| crystal | system | method | central Zn atomic charge (IAO) [e] | intrinsic atomic orbital (IAO) charge of the departing oxygen [e] |
|---|---|---|---|---|
| second transition state in the aqueous cleavage of the Zn-O bond of Zn(OH)(H2O)2-OIn(OH)2(H2O) (a cluster model of an oxide of In, Ga, Zn or Sn, such as IGZO or ITO) by F⁻ | 3 further explicit waters, etchant at 1 mol/L, a path on which the metal first binds the new group; at this point: Zn-O breaks | ωB97M-V/SMD//B3LYP-D4 | 1.56 | -1.01 |